Computed values

At the GGA-PBEsol level, a nanosheet of SnPtS₂Se₂ (uniaxial strain of +0.5% in the sheet plane, transverse to the shortest primitive vector) (remark: doubtful) shows an ionization energy of 5.41 eV. At the LDA level, GeSi2O6 [C2] (+3% uniaxial strain along [100], other dimensions held) shows a computed smallest direct gap of 4.489 eV.